Calculated properties

At the HSE06@PBE level, α-MgH₂ shows a theoretical direct band gap of 5.804 eV.

According to PET-OMAD-S (machine-learned potential), ordered PtSn₀.₅Si₀.₅ (No. 31) (+2% equibiaxial strain in (001)) has a cell volume per atom of 17.2 Å3/atom.

At the HSE03 level, Ca2TiCrO6 (P4/mmm) shows a theoretical VBM–CBM gap of 0.00 eV.

At the HSE06@PBE level, ZrO₂ (No. 137) (-4.5% equibiaxial strain in (100)) shows a theoretical direct band gap of 5.880 eV. Measurements on ZrO2 (tetragonal, P42/nmc) find a smallest direct gap of 5.87 eV (film, nanostructure, 5 nm layers in Al2O3 nanolaminate, Al2O3 absorption subtracted, optical transmission and reflection).

According to PBE, Fe₇Co₄Ni₃ (No. 123) (uniaxial [001] strain of +1%) has a magnetization M of 1.99 μ_B/atom.

At the LDA level, Ga3AlAs4 (Amm2) (at 8 GPa) (remark: without LO-TO splitting) shows a highest phonon wavenumber at q = 0 (without LO–TO splitting) of 410 1/cm.

At the PBEsol level, HfO2 (Pca21) (at 7.5 GPa) shows a theoretical direct band gap of 4.600 eV. In the lab, HfO2 (phase not stated) at ambient pressure shows a smallest direct gap of 5.9 eV.

At the PBEsol level, InAuO (No. 123) (remark: doubtful: the cell is unstable against strain in DFT) shows a second-order elastic constant C11 of 95.28 GPa, a second-order elastic constant C12 of 116.3 GPa, a second-order elastic constant C13 of 89.85 GPa, a second-order elastic constant C33 of 107.7 GPa and a second-order elastic constant C44 of -5.60 GPa.

At the PBEsol level, Na₆Cl₅I (No. 65) (+0.5% equibiaxial strain in (001)) (remark: doubtful) shows a hole effective mass (harmonic mean over directions) of 1.270 m_e.

At the PBE level, HfAlC₂ (No. 123) shows a formation energy of -0.07 eV/atom.

According to PBE, Li2Ni3C (P4332) has a lattice constant a of 6.163 Å.

At the GW (G0W0 from PBE) level, LaBiS₃ (No. 156) shows a theoretical VBM–CBM gap of 2.17 eV.

At the r2SCAN+D3(BJ)-ATM level, SnGeSi2O8 (Pm) shows a hole effective mass (harmonic mean over directions) of 1.383 m_e.

According to WC, Pd4GeSi3 (Pm) (+3.6% biaxial strain in the (001) plane, other dimensions held) has a D(E) averaged from about 0.2 eV below to about 0.2 eV above EF of 0.248 states/eV per atom.

According to LDA (VWN), Fe₂Pt (No. 164) has a magnetization M of 1.89 μ_B/atom.

According to r2SCAN, Ca₃VSe₄ (No. 221) has a magnetization M of 0.00 μ_B/atom.

According to PET-OMat-S (machine-learned potential), PtNiSn (No. 194) (pressure: 10 GPa) has a cell volume per atom of 14.8 Å3/atom.

According to HSE06@PBE, a 2D sheet of CaSn₃O₄ (under an in-plane biaxial strain of +1%) has a theoretical direct band gap of 2.730 eV.

At the PBE level, a 2D sheet of SnZrSe₂Te₂ (under an in-plane biaxial strain of +1.2%) shows a workfunction of 5.61 eV.

According to PET-OMat-S (machine-learned potential), La2AlRuO6 (P4/mmm) (remark: without LO-TO splitting) has a highest phonon wavenumber at q = 0 (without LO–TO splitting) of 725 1/cm.

According to r2SCAN, Tl2BiSbSe4 (C2/m) (+2% biaxial strain in the (010) plane) (remark: doubtful: the gap is so narrow that the bands may be crossed or inverted) has a theoretical VBM–CBM gap of 0.11 eV.

According to LDA, a sheet of WSe2 has a theoretical VBM–CBM gap of 1.67 eV.

According to r2SCAN+rVV10, PtPdSi₂ (No. 11) (-3% (001) biaxial strain, out-of-plane dimension fixed) has a D(E) averaged from about 0.2 eV below to about 0.2 eV above EF of 0.215 states/eV per atom.

According to BLYP, Ag₂GaFeTe₄ (No. 82) has a D(E) averaged from about 0.2 eV below to about 0.2 eV above EF of 0.604 states/eV per atom, a spin polarization P close to the Fermi level of -9.60 % and a largest on-site spin moment of 2.976 μB.